At the r2SCAN level, Cs2TlAlCl6 [Fm-3m] shows a Voigt–Reuss–Hill shear modulus of 9.41 GPa, a polycrystalline Young's modulus (Hill) of 24.86 GPa, an elastic modulus C<sub>11</sub> of 48.42 GPa, an elastic modulus C<sub>12</sub> of 10.64 GPa and an elastic modulus C<sub>44</sub> of 5.66 GPa. According to WC, HfZrIrCo [F-43m] (remark: not the ground state) has an average DOS within approximately ±0.2 eV of the Fermi level of 0.978 states/eV per atom, an average v<sub>F</sub> of 3.311 10⁵ m/s, an electron spin polarization in an energy window around E<sub>F</sub> of -18.52 % and a largest single-site spin moment (m<sub>max</sub>) of 1.143 Bohr magnetons. According to MACE-MPA-0 (machine-learned potential), MnCo<sub>2</sub>In [Fm-3m] (remark: without LO-TO splitting) has a highest phonon wavenumber at q = 0 (without LO–TO splitting) of 221 cm^-1. At the MACE-MPA-0 (machine-learned potential) level, Cu2ZnSiS2Se2 [Fmm2] (remark: without LO-TO splitting) shows a highest phonon wavenumber at q = 0 (without LO–TO splitting) of 421 cm^-1.